{"formula": "Ti(CH3)2Cp2 adsorbed on Si/Ti-terminated C54-TiSi2(131) (axes a < b < c)", "xc": "rev-vdW-DF2", "minimum adsorbate–surface C–Ti distance [angstrom]": 2.43, "d_max(Ti-C) within the adsorbate [angstrom]": 2.42, "longest C–C bond in the adsorbed species [angstrom]": 1.43}